1. Cs2TaBr6 (space group No. 164): MS0 heat of formation -1.45 eV atom⁻¹
2. MgCd2Te3 (space group Cmc21): HSE06 calculated min. direct gap 2.079 eV
3. Rb2MgClBr3 (space group No. 71), (100)-oriented surface, d_slab = 5.0 Å: r2SCAN+D3(BJ) VBM depth below vacuum 6.05 eV
4. Sn3Pt2S10 (space group No. 164), neutral Sn-on-Pt antisite defect (SnPt), 45-atom simulation cell: r2SCAN0 calculated max. energy gap near EF 2.210 eV, calculated energy of the lowest unoccupied state relative to the highest occupied state 2.210 eV
5. Cd6S2SeTe3 (space group No. 156), neutral Se-on-Te antisite defect (SeTe) (site 1 of 3), 36-site supercell, all Δμ = 0 relative to the elemental phases: HSE06 (remark: doubtful: it includes the strain energy of another functional's geometry) formation energy E_f -0.46 eV
6. Hf8Ni3Ge (space group No. 89): r2SCAN heat of formation -0.39 eV atom⁻¹
7. Zr3Ti3SiAs2 (space group No. 189): PBEsol min. optical phonon freq. at Γ (imag. as negative) 144.9 1/cm
8. Ti2VMo2 (space group R-3m), (0001) surface, 18.0 Å film: GAM work function Φ 3.35 eV